At the HSE06 ΔSCF on r2SCAN+rVV10 geometries level, a surface Zn atom (bonded to 3 O, and to Cl of the adsorbate; level with the adsorbate-free surface's top heavy atom) beside intact adsorbed MoO2Cl2 on bare wurtzite ZnO(10-10) (coverage 0.75 per nm²) (remark: its lab check passed, but had no case like this; partly dissociated, with a bond stretched by over 18%; at best metastable, as a reacted form is lower) shows a Zn 2p3/2 core-level shift with respect to the substrate line of 0.98 eV.